Q: What does hybrid DFT (HSE06) give for the (110) surface of Mg2La3In [P4/mmm] (5.5 Å film)?
A: The mean density of states in a window of roughly ±0.2 eV centred on EF is 0.942 states/eV per atom.

Task: estimate the HISS result for GeTi2(101) surface [I4/mcm] (film 7.8 angstroms in thickness).
Answer: mean density of states in a window of roughly ±0.2 eV centred on EF 0.400 states/eV per atom

Q: What does DFT (r2SCAN) give for B3FeMn(001) surface [Cmcm] (film 8.8 angstroms in thickness)?
A: The mean density of states in a window of roughly ±0.2 eV centred on EF is 0.338 states/eV per atom, the spin polarization near EF is -32.70 % and the largest single-site spin moment (m_max) is 2.938 Bohr magnetons.

Q: What does DFT (r2SCAN) give for N2SbU2(101) surface [I4/mmm] (film 7.3 angstroms in thickness)?
A: The mean density of states in a window of roughly ±0.2 eV centred on EF is 0.622 states/eV per atom, the spin polarization near EF is 90.54 % and the largest single-site spin moment (m_max) is 1.703 Bohr magnetons.